DFT results

At the r2SCAN+D3(BJ)-ATM level, a (111) slab of F6 Pd1 Rb2 [Fm-3m, cubic] (d_slab = 14.8 Å) shows a surface energy of 0.2 J/m2. At the BLYP level, In substituting for Tl in TlPO4 [Cmcm] (1 in 6) (remark: doubtful: it includes the strain energy of another functional's geometry) shows a ΔE_sub of -2.7 eV.